{"formula": "K1 La2 Na1 O12 Ti4", "sg": "Imm2, no. 44", "xc": "DFT (PBE)", "atomic volume [Å^3/atom]": 12.1}
{"formula": "C1 Hf1 Mo1", "sg": "P31m, no. 157", "case": "point defect B_C (site 1 of 2), 1 in 9", "xc": "vdW-DF", "remark": "doubtful: it includes the strain energy of another functional's geometry", "substitution energy E_sub [eV]": 0.61}
{"formula": "Ge1 Si1 Ta6", "sg": "Pm-3, no. 200", "xc": "LAK", "near-Fermi-level density of states (DOS, window half-width ≈ 0.4 eV) [states/eV per atom]": 0.845}
{"formula": "VMn", "sg": "Pm-3m", "case": "(110) surface, 4.1 Å film", "xc": "WC", "remark": "doubtful: it includes the strain energy of another functional's geometry", "specific surface energy [J m⁻²]": 3.22}